DFT results

At the transition-state theory on optB88-vdW//r2SCAN+rVV10 level, the reaction pyridine → C5H4N* + H* (by C-H scission) on (0001) surface of wurtzite CoO bearing 5.7 bridging OH groups per square nanometre, representing cobalt native oxide (in-plane cell area 1.40 nm², pressure of the gas 10 Pa) (remark: r2SCAN+rVV10 missed its lab check on sticking probabilities; a lower path may exist; other bonds change too; this method nearly closes the oxide's gap) shows a log10 of the back-reaction rate constant in s⁻¹ at 250 °C of 7.6.
According to transition-state theory on r2SCAN+rVV10, the reaction MoOF4 → MoOF3* + F* at a full inhibitor layer of butanethiol (bound by BuSH → C4H9S* + ½ H2; 5.6 per nm²) on bare TiN(100) slab (in-plane cell area 1.78 nm², pressure of the gas 10 Pa) (remark: not checked against measurements; from a constrained structure, not a true saddle; other bonds change too; the inhibitors move aside, over an unknown barrier; the reference layer relaxed to a lower form; the top may be a constrained point on the way into the layer; with estimated vibrations) has a log10 of the back-reaction rate constant in s⁻¹ at 400 °C of -3.9 and a log10 γ (γ = reaction probability per collision) at 400 °C of -9.1.
At the transition-state theory on optB88-vdW//r2SCAN+rVV10 level, the reaction HfCp(NMe2)3 → C11H22HfN3* + H* (by C-H scission; HfCp(NMe2)3 = (cyclopentadienyl)tris(dimethylamido)hafnium) at a full inhibitor layer of trimethoxy(phenyl)silane (bound by SiPh(OMe)3 → SiC9H13O3* + ½ H2; 1.3 per nm²), less one molecule per cell, on bare W(110) surface (in-plane cell area 1.48 nm², pressure of the gas 10 Pa) (remark: not checked against measurements; a spectator ligand has slipped on or left its metal; an unconfirmed saddle; with estimated vibrations) shows a log10 of the back-reaction rate constant in s⁻¹ at 250 °C of 2.5.
At the transition-state theory on optB88-vdW//r2SCAN+rVV10 level, the reaction [C4H10O2Si]H* + HfCp(NMe2)3 → [C4H10O2Si]Hf(C5H5)(NMe2)2* + HNMe2 (HfCp(NMe2)3 = (cyclopentadienyl)tris(dimethylamido)hafnium) at a full inhibitor layer of butyltrihydroxysilane (bound by Si(nBu)(OH)3 + H* → SiC4H11O2* + H2O; 2.8 per nm²), less one molecule per cell, on a-SiO2 with a surface OH coverage of 4.1 per nm² (in-plane cell area 1.45 nm², pressure of the gas 10 Pa) (remark: not checked against measurements; one patch of a glass that a learned potential made; the slab has a lower form; with estimated vibrations) shows a log10 of the back-reaction rate constant in s⁻¹ at 250 °C of 6.8 and a log10 γ (γ = reaction probability per collision) at 250 °C of 0.0.
At the transition-state theory on optB88-vdW//r2SCAN+rVV10 level, the reaction C3H9OSi* + H2 → C3H10OSi + H* at a full inhibitor layer of (dimethylamino)trimethylsilane (bound by SiMe3(NMe2) + H* → SiC3H9* + C2H7N; 2.8 per nm²) on Cu2O(100) with a bridging OH density of 5.6 nm⁻², as a model of the native oxide on Cu (in-plane cell area 1.43 nm², pressure of the gas 10 Pa) (remark: r2SCAN+rVV10 missed its lab check on layers' densities and losses; a higher saddle may lie on the way) shows a log10 of the back-reaction rate constant in s⁻¹ at 250 °C of 11.4 and a log10 γ (γ = reaction probability per collision) at 250 °C of -11.3.
At the transition-state theory on optB88-vdW//r2SCAN+rVV10 level, the reaction O-H* + BuCHCH2 → O-(BuCHCH2·H)* (BuCHCH2 = 1-hexene) on a-HfO2 with a surface OH coverage of 6.7 per nm² (in-plane cell area 1.19 nm², pressure of the gas 10 Pa) (remark: r2SCAN+rVV10 missed its lab check on sticking probabilities; includes a surface proton's move; one patch of a glass that a learned potential made) shows a log10 of the back-reaction rate constant in s⁻¹ at 250 °C of 0.3.
According to transition-state theory on r2SCAN+rVV10, the reaction MoCl5 → MoCl4* + Cl* at a full inhibitor layer of isopropanol (bound by iPrOH → C3H7O* + ½ H2; 3.9 per nm²) on bare Mo(110) (1.54 nm² cell, gas at 10 Pa) (remark: not checked against measurements; other bonds change too; the inhibitors move aside, over an unknown barrier; with estimated vibrations) has a log10 of the back-reaction rate constant in s⁻¹ at 400 °C of 11.6 and a log10 of the one-way (forward) rate per site in s⁻¹ at 400 °C, with no reverse reaction of 4.1.
According to transition-state theory on optB88-vdW//r2SCAN+rVV10, the reaction Ru(cymene)(chd) → C16H21Ru* + H* (by C-H scission; Ru(cymene)(chd) = (1,3-cyclohexadiene)(p-cymene)ruthenium) on bare C54-TiSi2(001) (1.57 nm² cell, gas at 10 Pa) (remark: r2SCAN+rVV10 missed its lab check on sticking probabilities; a higher saddle may lie on the way; the slab has a lower form) has a log10 of the back-reaction rate constant in s⁻¹ at 250 °C of 7.1 and a log10 γ (γ = reaction probability per collision) at 250 °C of 0.0.
According to transition-state theory on r2SCAN+rVV10, the reaction N-H* + PCl3 → N-PCl2* + HCl on amorphous Si3N4 with surface densities of 4.3 NH2 and 4.3 NH per nm² (in-plane cell area 1.16 nm², pressure of the gas 10 Pa) (remark: this method missed its lab check on sticking probabilities; its edge-sharing tetrahedra may be unusually reactive; one patch of a glass that a learned potential made; the adsorbed by-product has given its proton to another atom; the slab has a lower form) has a log10 of the back-reaction rate constant in s⁻¹ at 250 °C of -1.7.
At the transition-state theory on r2SCAN+rVV10 level, the reaction HfI4 → HfI3* + I* at a full inhibitor layer of ethanol (bound by EtOH → C2H5O* + ½ H2; 4.7 per nm²) on bare Cu(111) (1.48 nm² cell, gas at 10 Pa) (remark: not checked against measurements; a product has no bond to the surface, and might desorb; from a constrained structure, not a true saddle; includes a rearrangement of the surface; the inhibitors move aside, over an unknown barrier; with estimated vibrations) shows a log10 of the back-reaction rate constant in s⁻¹ at 250 °C of 2.1.
According to transition-state theory on r2SCAN+rVV10, the reaction [C5H7O2]* + HfCl4 → Cl* + [C5H7O2]HfCl3* at a full inhibitor layer of acetylacetone (enol) (bound by Hacac → C5H7O2* + ½ H2; 2.7 per nm²) on bare Co(0001) surface (in-plane cell area 1.47 nm², pressure of the gas 10 Pa) (remark: not checked against measurements; from a constrained structure, not a true saddle; with estimated vibrations) has a log10 of the back-reaction rate constant in s⁻¹ at 250 °C of 12.0 and a log10 of the one-way (forward) rate per site in s⁻¹ at 250 °C, with no reverse reaction of 4.1.
At the transition-state theory on HSE06-D3(BJ)//r2SCAN+rVV10 level, the reaction O-H* + MoCl5 → O-MoCl4* + HCl at a full inhibitor layer of bis(dimethylamino)dimethylsilane (bound by SiMe2(NMe2)2 + 2 H* → SiC4H13N* + C2H7N; 2.0 per nm²), less one molecule per cell, on amorphous WO3, OH coverage 4.1 nm⁻² (native WOx model) (in-plane cell area 1.46 nm², pressure of the gas 10 Pa) (remark: not checked against measurements; a product has no bond to the surface, and might desorb; a structure isn't fully relaxed; a surface atom is drawn up, over an unknown barrier; from a constrained structure, not a true saddle; one patch of a glass that a learned potential made; with estimated vibrations) shows a log10 of the back-reaction rate constant in s⁻¹ at 400 °C of 10.3.
According to transition-state theory on optB88-vdW//r2SCAN+rVV10, the reaction MoF6 → MoF5* + F* on O-precovered Ru(0001) (θ = 0.25 ML, hcp hollows, 2×2 structure) (in-plane cell area 1.01 nm², pressure of the gas 10 Pa) (remark: r2SCAN+rVV10 missed its lab check on sticking probabilities; a structure isn't fully relaxed) has a log10 of the back-reaction rate constant in s⁻¹ at 250 °C of 3.2.
According to transition-state theory on rev-vdW-DF2//r2SCAN+rVV10, the reaction MoCl5 → MoCl4* + Cl* at a full inhibitor layer of hexafluoroacetylacetone (enol) (bound by Hhfac + OH* → C5HO2F6* + H2O; 2.7 per nm²) on amorphous Al2O3 with 7.2 OH per nm² (1.11 nm² cell, gas at 10 Pa) (remark: not checked against measurements; a product has no bond to the surface, and might desorb; a surface atom is drawn up, over an unknown barrier; an unconfirmed saddle; one patch of a glass that a learned potential made; other bonds change too; the slab has a lower form; with estimated vibrations) has a log10 of the back-reaction rate constant in s⁻¹ at 400 °C of -0.9.
According to transition-state theory on r2SCAN+rVV10, the reaction [C6H6N]* + MoCl5 → Cl* + [C6H6N]MoCl4 at a full inhibitor layer of aniline (bound by aniline + OH* → C6H6N* + H2O; 2.7 per nm²) on amorphous TiO2 with 4.1 OH per nm² (1.46 nm² cell, gas at 10 Pa) (remark: not checked against measurements; from a constrained structure, not a true saddle; in the adsorbed product the ligand only bridges to the surface; one patch of a glass that a learned potential made; the products lie above the transition state; with estimated vibrations) has a log10 of the back-reaction rate constant in s⁻¹ at 400 °C of 11.7.